First-principles data

KLiCdO2 (No. 12) / BLYP / cell volume per atom 16.6 Å3/atom
Cs3K2AuBi2 (C2/m) / PET-MAD-S 1.6 (machine-learned potential) / cell volume per atom 42.5 Å3/atom